With HISS + transition-state theory with r2SCAN prefactors, we obtain for V_O in a-Ga-Zn-O (Ga:Zn = 1:1) (N = 162 atoms, sample 4) (remark: a learned potential made the glass; not checked against measurements; corrected for the glass's own relaxation) an Ea of defect diffusion in charge state +2, 100–400 °C of 2.24 eV and a log10 of the Arrhenius prefactor of the diffusivity in cm²/s for charge +2 between 100 and 400 °C of -0.3. With r2SCAN + transition-state theory, we obtain for interstitial H in amorphous In-Ga oxide (In:Ga = 2:1) (180-atom sample no. 7) (remark: a learned potential made the glass; the activation energy is too high, to judge by measurements) an Ea of defect diffusion in charge state +1, 100–400 °C of 1.25 eV and a log10 of the Arrhenius prefactor of the diffusivity in cm²/s for charge +1 between 100 and 400 °C of -2.1.